DFT results

The reaction [C3H2N2]H* + HfCl4 → [C3H2N2]HfCl3* + HCl at a full inhibitor layer of imidazole (bound by imidazole → C3H3N2* + ½ H2; 6.1 per nm²), less one molecule per cell, on bare Cu(111) (1.48 nm² cell) was studied in rev-vdW-DF2//r²SCAN+rVV10 (remark: not checked against measurements), where its transition-state level, with the zero of energy at the separated reactants equals 1.06 eV, its Ea from the adsorbed state equals 1.77 eV and its energy of the separated products relative to the separated reactants equals 1.20 eV.

The reaction MoCl5 → MoCl4* + Cl* at a full inhibitor layer of p-toluidine (bound by toluidine → C7H8N* + ½ H2; 5.6 per nm²) on bare TiN(100) surface (cell footprint 1.78 nm²) was studied in optB88-vdW//r²SCAN+rVV10 (remark: not checked against measurements; the top may be a constrained point on the way into the layer), where its transition-state level, with the zero of energy at the separated reactants equals 6.06 eV and its ΔE‡ shift of the TS level by the inhibitor (inhibited − uninhibited, best site on each) equals 11.13 eV.

The reaction Ru(tmm)(CO)3 → Ru(tmm)(CO)2* + CO (Ru(tmm)(CO)3 = tricarbonyl(trimethylenemethane)ruthenium) on HfO₂ (amorphous, bare surface) (cell footprint 1.19 nm²) was studied in rev-vdW-DF2//r²SCAN+rVV10 (remark: r2SCAN+rVV10 missed its lab check on barriers; one patch of a glass that a learned potential made), where its transition-state level, with the zero of energy at the separated reactants equals 0.43 eV.

The reaction Ru(tmm)(CO)3 → C7H5O3Ru* + H* (by C-H scission; Ru(tmm)(CO)3 = tricarbonyl(trimethylenemethane)ruthenium) at a full inhibitor layer of (3-aminopropyl)triethoxysilane (bound by APTES → SiC9H22NO3* + ½ H2; 1.3 per nm²) on bare Ru(0001) slab (cell footprint 1.57 nm²) was studied in optB88-vdW//r²SCAN+rVV10 (remark: not checked against measurements), where its transition-state level, with the zero of energy at the separated reactants equals -0.05 eV, its Ea from the adsorbed state equals 0.70 eV, its ΔE‡ shift of the TS level by the inhibitor (inhibited − uninhibited, best site on each) equals 2.68 eV and its reaction energy from the separated reactants to the adsorbed products equals -0.71 eV.

The reaction Si(OH)(OtBu)3 → Si(OH)(OtBu)2* + OtBu* (Si(OH)(OtBu)3 = tris(tert-butoxy)(hydroxy)silane) at a full inhibitor layer of aniline (bound by aniline → C6H6N* + ½ H2; 2.7 per nm²) on bare W(110) slab (cell footprint 1.48 nm²) was studied in optB88-vdW//r²SCAN+rVV10 (remark: not checked against measurements; from a constrained structure, not a true saddle), where its transition-state level, with the zero of energy at the separated reactants equals 4.73 eV, its Ea from the adsorbed state equals 6.04 eV and its ΔE‡ shift of the TS level by the inhibitor (inhibited − uninhibited, best site on each) equals 6.28 eV.

The reaction O-H* + NiCp2 → O-Ni(C5H5)* + CpH (NiCp2 = bis(cyclopentadienyl)nickel) at a full inhibitor layer of (dimethylamino)trimethylsilane (bound by SiMe3(NMe2) + H* → SiC3H9* + C2H7N; 0.7 per nm²) on methylated amorphous SiO₂ as a model for SiOCH, with 2.8 Si–CH₃ nm⁻² and 1.4 OH nm⁻² (cell footprint 1.45 nm²) was studied in optB88-vdW//r²SCAN+rVV10 (remark: not checked against measurements; one patch of a glass that a learned potential made; the slab may have a lower form), where its transition-state level, with the zero of energy at the separated reactants equals 0.46 eV, its Ea from the adsorbed state equals 1.23 eV, its ΔE‡ shift of the TS level by the inhibitor (inhibited − uninhibited, best site on each) equals 0.43 eV, its reaction energy from the separated reactants to the adsorbed products equals -0.31 eV and its energy of the separated products relative to the separated reactants equals 0.62 eV.

The reaction O-H* + Mo(PhEt)2 → O-Mo(PhEt)(PhEt·H)* (Mo(PhEt)2 = bis(ethylbenzene)molybdenum) on amorphous WO3 with 4.1 OH per nm² (a model of tungsten's native oxide) (1.46 nm² cell) was studied in HSE06-D3(BJ)//r²SCAN+rVV10 (remark: r2SCAN+rVV10 missed its lab check on barriers; a lower path may exist; a spin crossing wasn't calculated; its electronic state is in doubt; one patch of a glass that a learned potential made; the path was followed in a higher electronic state), where its transition-state level, with the zero of energy at the separated reactants equals -0.76 eV.

The reaction O-H* + MoO2Cl2 → O-MoO2Cl* + HCl at a full inhibitor layer of aniline (bound by aniline + OH* → C6H6N* + H2O; 3.6 per nm²), less one molecule per cell, on wurtzite-structure (B4) CoO(0001) with 5.7 bridging OH per nm², standing in for the native oxide of cobalt (cell footprint 1.40 nm²) was studied in optB88-vdW//r²SCAN+rVV10 (remark: not checked against measurements; the reference layer relaxed to a lower form; this method nearly closes the oxide's gap), where its transition-state level, with the zero of energy at the separated reactants equals -1.00 eV, its Ea from the adsorbed state equals 1.19 eV, its ΔE‡ shift of the TS level by the inhibitor (inhibited − uninhibited, best site on each) equals 0.43 eV, its reaction energy from the separated reactants to the adsorbed products equals -1.24 eV and its energy of the separated products relative to the separated reactants equals -0.70 eV.